Simulation summary

Task: estimate the r2SCAN result for CrCoAs in P-62m, No. 189.
Answer: mean Bader basin volume (Cr) 10.7 Å³, mean Bader basin volume (Co) 11.9 Å³ and mean Bader basin volume (As) 17.3 Å³

Q: What does r2SCAN give for Y5Ni2Al in I4/mcm, No. 140?
A: The mean Bader basin volume (Y) is 19.5 Å³, the mean Bader basin volume (Ni) is 27.2 Å³ and the mean Bader basin volume (Al) is 40.6 Å³.

Task: estimate the r2SCAN result for La2PtGe2 in C2/m, No. 12.
Answer: mean Bader basin volume (La) 23.2 Å³, mean Bader basin volume (Pt) 26.8 Å³ and mean Bader basin volume (Ge) 25.1 Å³

Q: What does r2SCAN give for UPtAl in P-62m, No. 189?
A: The mean Bader basin volume (U) is 20.5 Å³, the mean Bader basin volume (Pt) is 29.2 Å³ and the mean Bader basin volume (Al) is 10.0 Å³.

Task: estimate the r2SCAN+rVV10 result for Rb6OBr4 in R-3c, No. 167.
Answer: mean Bader basin volume (Rb) 28.7 Å³, mean Bader basin volume (O) 19.6 Å³ and mean Bader basin volume (Br) 47.0 Å³

Task: estimate the r2SCAN+rVV10 result for Sr2OBr2 in Ibam, No. 72.
Answer: mean Bader basin volume (Sr) 19.3 Å³, mean Bader basin volume (O) 17.2 Å³ and mean Bader basin volume (Br) 39.3 Å³

Q: What does r2SCAN give for Zn2InGa4 in Immm, No. 71?
A: The mean Bader basin volume (Zn) is 15.6 Å³, the mean Bader basin volume (In) is 22.4 Å³ and the mean Bader basin volume (Ga) is 18.7 Å³.

Task: estimate the r2SCAN result for Cr2Ru5Ir in Amm2, No. 38.
Answer: mean Bader basin volume (Cr) 9.4 Å³, mean Bader basin volume (Ru) 14.5 Å³ and mean Bader basin volume (Ir) 16.6 Å³

Q: What does r2SCAN give for Ca3ZnGa in Cmcm, No. 63?
A: The mean Bader basin volume (Ca) is 17.9 Å³, the mean Bader basin volume (Zn) is 41.3 Å³ and the mean Bader basin volume (Ga) is 44.0 Å³.

Task: estimate the r2SCAN result for BaFeRuAs2 in I-4m2.
Answer: mean Bader basin volume (Ba) 26.3 Å³, mean Bader basin volume (Fe) 12.6 Å³, mean Bader basin volume (Ru) 19.1 Å³ and mean Bader basin volume (As) 23.9 Å³

Task: estimate the r2SCAN result for Ca3Y3Pd4 in Amm2, No. 38.
Answer: mean Bader basin volume (Ca) 16.3 Å³, mean Bader basin volume (Y) 19.7 Å³ and mean Bader basin volume (Pd) 34.4 Å³

Task: estimate the r2SCAN result for EuAg2Si2 in I4/mmm, No. 139.
Answer: mean Bader basin volume (Eu) 19.3 Å³, mean Bader basin volume (Ag) 19.6 Å³ and mean Bader basin volume (Si) 19.2 Å³